Calculated properties

Calculations on Cu₂Nb₄O₁₁ (P1) with r2SCAN meta-GGA yield a D_calc of 5.29 g/cc, an E_hull (compound itself excluded from the hull) of 56 meV per atom and a cohesive energy of 6.22 eV atom⁻¹.
Calculations on Mg₂Sn₃Se₈ (P2/c) with r2SCAN+rVV10 yield a D_calc of 5.26 g/cc and a cohesive energy of 3.44 eV atom⁻¹.
Calculations on CaLaTaO4F2 (P-1) with r2SCAN meta-GGA yield a D_calc of 6.15 g/cc, an E_hull (compound itself excluded from the hull) of 36 meV per atom and a cohesive energy of 6.74 eV atom⁻¹.
With r2SCAN meta-GGA, we obtain for Ti₃VC₄ (Pm-3m) a D_calc of 5.14 g/cc, an E_hull (compound itself excluded from the hull) of 26 meV per atom, a cohesive energy of 7.00 eV atom⁻¹ and a total density of states (TDOS) at EF of 0.29 per eV per atom.
Calculations on MgSe (P63/mmc) with r2SCAN meta-GGA yield a D_calc of 4.20 g/cc, an E_hull (compound itself excluded from the hull) of 19 meV per atom and a cohesive energy of 3.58 eV atom⁻¹. Experimentally, MgSe (phase not stated) has a cohesive energy of 662 kJ/mol (heats of formation). Experimentally, MgSe (rock salt, Fm-3m) has a density of 4.21 g/cm³.
Calculations on Mg₃Zn₅Mo₈O₃₁(O₂) (Pm) with r2SCAN meta-GGA yield a D_calc of 4.36 g/cc, an E_hull (compound itself excluded from the hull) of 40 meV per atom and a cohesive energy of 5.18 eV atom⁻¹.
With r2SCAN meta-GGA, we obtain for ZrCu₄Al (F-43m) a D_calc of 7.49 g/cc, an E_hull (compound itself excluded from the hull) of 83 meV per atom, a cohesive energy of 4.35 eV atom⁻¹ and a total density of states (TDOS) at EF of 0.51 per eV per atom.
Calculations on Ti₁₅S₂₈ (R32) with r2SCAN+rVV10 yield a D_calc of 3.19 g/cc, an E_hull (compound itself excluded from the hull) of 20 meV per atom, a cohesive energy of 5.25 eV atom⁻¹ and a total density of states (TDOS) at EF of 0.45 per eV per atom.
With r2SCAN+rVV10, we obtain for Zn₃TiGe₂O₉ (P-3) a D_calc of 5.93 g/cc, an E_hull (compound itself excluded from the hull) of 34 meV per atom and a cohesive energy of 4.99 eV atom⁻¹.
Calculations on CaMgAl2Te2S3 (P3m1) with r2SCAN+rVV10 yield a D_calc of 3.41 g/cc, an E_hull (compound itself excluded from the hull) of 41 meV per atom and a cohesive energy of 4.21 eV atom⁻¹.
Calculations on Al4TaN5 (P3m1) with r2SCAN meta-GGA yield a D_calc of 5.67 g/cc, an E_hull (compound itself excluded from the hull) of 144 meV per atom and a cohesive energy of 6.06 eV atom⁻¹.
With r2SCAN meta-GGA, we obtain for ordered Ti₃Sn₀.₀₆₂₅Si₀.₉₃₇₅ (P-6m2) a D_calc of 4.72 g/cc, an E_hull (compound itself excluded from the hull) of 61 meV per atom, a cohesive energy of 5.11 eV atom⁻¹ and a total density of states (TDOS) at EF of 0.82 per eV per atom.
Calculations on CuZn₂GaTe₄ (Pmn2₁) with r2SCAN meta-GGA yield a D_calc of 5.75 g/cc, an E_hull (compound itself excluded from the hull) of 12 meV per atom and a cohesive energy of 2.79 eV atom⁻¹.
With r2SCAN meta-GGA, we obtain for Pr₄Sc₃Ni₃ (P6₃mc) a D_calc of 6.07 g/cc, an E_hull (compound itself excluded from the hull) of 169 meV per atom and a total density of states (TDOS) at EF of 1.21 per eV per atom.
With r2SCAN+U, we obtain for Ba16LaCu7TaTe7O48 (Cmmm) a D_calc of 6.87 g/cc and an E_hull (compound itself excluded from the hull) of 18 meV per atom.
Calculations on SrLaAlGeO6 (P4/nmm) with r2SCAN meta-GGA yield a D_calc of 6.38 g/cc and a cohesive energy of 6.08 eV atom⁻¹.
With r2SCAN+rVV10, we obtain for MgInTe₂ (R-3m) a D_calc of 4.58 g/cc, a cohesive energy of 2.95 eV atom⁻¹ and a total density of states (TDOS) at EF of 0.012 per eV per atom.
With r2SCAN+U, we obtain for Fe₇CrW₁₂O₄₈ (R3) a D_calc of 4.81 g/cc and an E_hull (compound itself excluded from the hull) of 44 meV per atom.
Calculations on GdFeO3-type NaPaO₃ with r2SCAN meta-GGA yield a D_calc of 6.92 g/cc, an E_hull (compound itself excluded from the hull) of 10 meV per atom and a cohesive energy of 6.50 eV atom⁻¹.
Calculations on La₃HfN₄ (R-3m) with r2SCAN meta-GGA yield a D_calc of 8.27 g/cc, an E_hull (compound itself excluded from the hull) of 75 meV per atom, a cohesive energy of 6.24 eV atom⁻¹ and a total density of states (TDOS) at EF of 0.20 per eV per atom.
Calculations on K₂MgF₄ (I4/mmm) with r2SCAN+rVV10 yield a D_calc of 2.93 g/cc and a cohesive energy of 4.47 eV atom⁻¹. In the lab, it shows a density of 2.88 g/cm³ (pycnometry).
With r2SCAN meta-GGA, we obtain for Ag₂S (P2₁2₁2₁) a D_calc of 7.50 g/cc, an E_hull (compound itself excluded from the hull) of 21 meV per atom, a cohesive energy of 3.00 eV atom⁻¹ and a total density of states (TDOS) at EF of 0.02 per eV per atom. In the lab, Ag2S (P21/c) shows a cohesive energy of 3.03 eV per atom (heats of formation). In the lab, Ag2S (beta) shows a density of 7.32 g/cm³ (298 K).
With r2SCAN+U, we obtain for CuMnPO4 (Cmcm) a D_calc of 4.68 g/cc and an E_hull (compound itself excluded from the hull) of 83 meV per atom.
With r2SCAN meta-GGA, we obtain for La₂Tl₅Sn₃ (Cmmm) a D_calc of 9.57 g/cc, an E_hull (compound itself excluded from the hull) of 38 meV per atom, a cohesive energy of 3.19 eV atom⁻¹ and a total density of states (TDOS) at EF of 0.54 per eV per atom.